Computed values

Sn2Si3C3 (#6), (100) plane strained biaxially by +1% / optB88-vdW / average DOS within approximately ±0.2 eV of the Fermi level: 0.188 states/eV per atom
In3P2As (#164), uniaxial strain ∥ [0001]: +0.5% / PET-MAD-S 1.6 (machine-learned potential) / average volume per atom: 21.5 Å³/atom
BaNiSn2 (#166), using the BaPdSn2 cell parameters / MACE-MPA-0 (machine-learned potential) (remark: without LO-TO splitting) / ω_max(Γ): 124 cm⁻¹
CoNi3Ag2 (#10) / MS-B86bl / average DOS within approximately ±0.2 eV of the Fermi level: 0.691 states/eV per atom / spin polarisation near the Fermi level: -55.75 % / max. atomic spin moment ms: 2.045 μ_B
Pt5AlGe (#123) / r2SCAN+SOC / average DOS within approximately ±0.2 eV of the Fermi level: 0.449 states/eV per atom
Ba2TaSnO6 (#123), at 4 GPa / MACE-MPA-0 (machine-learned potential) / average volume per atom: 14.5 Å³/atom
ZrNb2C2 (#71) / MS1 / average volume per atom: 14.1 Å³/atom
AuZn (Pmma) / DFT-r2SCAN (remark: doubtful) / formation enthalpy: -0.22 eV per atom; vs expt.: AuZn (Pm-3m): formation enthalpy -46.1 kJ/mol (298 K)
FeMn3B2 (#42), under biaxial strain of +2% in the (001) plane, other dimensions fixed / DFT-r2SCAN / average DOS within approximately ±0.2 eV of the Fermi level: 1.084 states/eV per atom / E_strain: 15.63 meV/atom / avg. in-plane stress (+ = tension): 13.67 GPa
NaO2Cl (#15), ε = +1% along [001], all other strain components zero / r2SCAN+D3(BJ) / lowest optical phonon frequency at Γ (imaginary shown as negative): 80.89 cm⁻¹ / ⟨ε∞⟩: 2.586 / zero-frequency electronic refractive index (directional average): 1.608
NbRh2 (#63) / DFT-PBEsol (remark: without LO-TO splitting) / ω_max(Γ): 217 cm⁻¹
GdIr2Ga2 (#139) / DFT-HSE06 / calculated E_gap: 0.00 eV
ordered Cs0.6Li0.4I (#44) / DFT-PBEsol / average volume per atom: 39.9 Å³/atom
HfSnSe3Te (#156) / DFT (LDA) / formation enthalpy: -0.71 eV per atom
KLiNb2O6 (#146) / TM / average electron effective mass: 1.47 m0
YMn2Ga2C (#123) / MACE-MPA-0 (machine-learned potential) / lowest optical phonon frequency at Γ (imaginary shown as negative): -48.32 cm⁻¹